Q: What does r²SCAN give for monoclinic MnTi7Ge4 in #12 (remark: doubtful: the cell and its end members may not have kept one structure)?
A: The energy relative to the composition-weighted average of Mn2Ge and Ti2Ge in their I4/mmm forms is -24.32 meV/atom.